Computed values

Formula, Case, Method, Remark, Isotropic ¹⁷O hyperfine coupling a [MHz], Axial ¹⁷O hyperfine coupling b (A∥ = a + 2b) [MHz], Quadrupole coupling eQVzz/h of ¹⁷O [MHz], Net spin on the atom (in its Voronoi cell) [electrons]
alpha-alumina, "Li_Al center, charge -1, spin 1/2, about C1 symmetry, nucleus: O with 3 Al at 1.87 to 2.01 Å, with the most spin", DD-PBE0 on HSE06 geometries, -, -58.5, -127, -13.8, 0.820
monoclinic hafnium oxide, "N_O–Li_i pair, charge +1, spin 1/2, on the O site with 3 Hf at a mean 2.08 Å, about C1 symmetry, nucleus: O with 3 Hf at 2.07 to 2.15 Å and 1 Li at 2.27 Å, 2.67 Å from the atom with the most spin", PBEsol on HSE06 geometries, this charge is never the stable one, -12.1, -8.41, -1.32, 0.053